DFT results

Task: estimate the HSEsol result for a Be-for-Cr substitution in C11b Cr2Al [I4/mmm] (1 in 18).
Answer: density of states N(E) averaged over approximately EF ± 0.4 eV 0.422 states/eV per atom

Task: estimate the DFT-PBEsol result for the (001) surface plane of CsO4Br [I4_1/amd] (7.4 Å film).
Answer: conduction band minimum below the vacuum level 3.7 eV

Task: estimate the HSE12s result for the Mg-Sn compound MgSn5 [P-62m] (remark: doubtful).
Answer: density of states N(E) averaged over approximately EF ± 0.4 eV 0.441 states/eV per atom

Task: estimate the TASK result for Pb3Sn2S2Te3 [Cm].
Answer: directional harmonic mean hole mass ⟨1/mh*⟩⁻¹ 0.111 m_0